reaction [Y(C2O4)(H2O)7]⁺ + C2O4²⁻ ⇌ [Y(C2O4)2(H2O)4]⁻ + 3 H2O in aqueous solution, ligand, in any protonation state: oxalate
functional: PBE0-D3(BJ)/SMD//B3LYP-D4 with no outer waters
remark: the same calculation in ωB97M-V/SMD missed its lab check; the method's mean absolute error on like measurements is 10.0 log units
lg K for complex formation at 25 °C: 16.1